DFT results

rhombohedral Be1 Hg2 Te4 Zn1 in R3m, No. 160, -1.2% (101̄0) biaxial strain; GGA-PBEsol (remark: doubtful: the gap is so narrow that the bands may be crossed or inverted); calculated E_gap: 0.04 eV